First-principles data

Co3LiC [Pm-3m, cubic] / DFT-PBEsol / bulk modulus: 205 GPa
Bi2Sn3Te3 [Pm-3m] / r2SCAN+rVV10 / bulk modulus: 51 GPa